MoSi2 in I4/mmm, cleavage through a sheet of Nb on Mo sites in the (001) plane, C11b structure, 2.44 Nb per nm² or 1 per 4 primitive cells of the plane, neutral cell, cut between atomic planes 1.33 Å apart, with Si outermost on both sides; PBEsol on rescaled r2SCAN geometries (remark: not checked against measurements); change in relaxed work of separation per Nb atom (bulk-to-surface segregation energy, negative if embrittling) -0.37 eV; relaxed (W_sep − W_sep,pure)/W_sep,pure -2.7 %; relaxed cleavage energy (sum over both faces) 5.13 J/m²